Q: What does DFT-PBEsol give for BeCu2PbTe4 [#42]?
A: The calculated density is 6.556 g/cm³ and the mean NN distance is 2.523 Å.

Q: What does DFT-PBEsol give for trigonal barium disilicide [#164] (-1% strain applied along the [1-100] axis)?
A: The mean density of states in a window of roughly ±0.2 eV centred on EF is 0.358 states/eV per atom, the mean Fermi speed is 5.954 10⁵ m/s, the E(ε) − E(0) is 0.766 meV/atom and the uniaxial stress (tension positive) is -0.934 GPa.

Q: What does PET-OMAD-S (machine-learned potential) give for Sn5Zn2Se3Te4 [Imm2]?
A: The mean atomic volume is 27 Å³/atom.

Task: estimate the DFT-r2SCAN result for Ba4Ge [#87].
Answer: bulk modulus 12 GPa

Task: estimate the DFT-HSE06 result for Al5CoTa [#123].
Answer: mean density of states in a window of roughly ±0.2 eV centred on EF 0.338 states/eV per atom

Q: What does PET-OMat-S (machine-learned potential) give for Ag5Ni2RuTi2 [#123]?
A: The G_Hill is 37.55 GPa, the Hill Young's modulus EH is 101.9 GPa, the C11 is 161.3 GPa, the C12 is 80.26 GPa, the C13 is 106.6 GPa and the C33 is 158.3 GPa.

Task: estimate the DFT-PBEsol result for HgInPb [C2/m].
Answer: mean density of states in a window of roughly ±0.2 eV centred on EF 0.449 states/eV per atom

Task: estimate the optB88-vdW result for YRu3Si2 [P6/mmm] (-1% biaxial strain in the (10-10) plane) (remark: doubtful).
Answer: mean density of states in a window of roughly ±0.2 eV centred on EF 0.883 states/eV per atom